Calculated properties

* diamond cubic Si (Fd-3m), interstitial Cu, neutral, 1 unpaired electron, 1e20 defects/cm³: HSE06 (partly with r²SCAN force constants) + T-matrix and Boltzmann transport (remark: the same calculation in r2SCAN missed its lab check; leaves out scattering by the defect's spin or reorientation) relative decrease in lattice thermal conductivity κ$_L$ at 300 K 52 %, increase in thermal resistivity at 300 K 6.1 m K/kW
* zinc-blende Ge$_{0.5}$Si$_{0.5}$, Co substituting for Ge, ordered approximant, 1×10²⁶ neutral defects/m³, unpaired electrons per defect: 1: HSE06 (partly with r²SCAN force constants) + T-matrix and Boltzmann transport (remark: the same calculation in r2SCAN missed its lab check; leaves out scattering by the defect's spin or reorientation; rough, as its electronic state depends on the k-points; the real, disordered material conducts heat much less well) relative decrease in lattice thermal conductivity κ$_L$ at 300 K 75 %, increase in thermal resistivity at 300 K 23 m K/kW
* 3C-SiC (No. 216), Li substituting for C, 1 × 10²⁰ defects per cm³ in the +1 charge state, 2 unpaired spins each, lithium displaced to an interstitial-like position next to its vacated site, excluding scattering by free carriers: r²SCAN + T-matrix and Boltzmann transport (remark: this method missed its lab check on dopants that give free carriers; the defect's scattering is probably a little low; leaves out scattering by the defect's spin or reorientation; may not be converged in the phonon mesh; rough, as a distortion around the defect is nearly unstable) relative decrease in lattice thermal conductivity κ$_L$ at 300 K 79 %, increase in thermal resistivity at 300 K 7.4 m K/kW
* gallium nitride (GaN), B interstitial, q = +1, defect density 1×10²⁰ cm⁻³, without phonon-carrier scattering, orientational average: PBEsol (partly with r²SCAN force constants) + T-matrix and Boltzmann transport (remark: the same calculation in r2SCAN missed its lab check on dopants that give free carriers; the defect's scattering is probably a little low) relative decrease in lattice thermal conductivity κ$_L$ at 300 K 51 %, increase in thermal resistivity at 300 K 4.6 m K/kW
* β-Ga2O3 (C2/m), Pd on Ga's site, octahedral Ga site, charge +1, no free-carrier scattering, 1e20 defects/cm³, averaged over directions: PBEsol (partly with r²SCAN force constants) + T-matrix and Boltzmann transport (remark: the same calculation in r2SCAN missed its lab check on dopants that give free carriers; the defect's scattering is probably a little low; probably a little high, from the phonon mesh) relative decrease in lattice thermal conductivity κ$_L$ at 300 K 5.6 %, increase in thermal resistivity at 300 K 3.5 m K/kW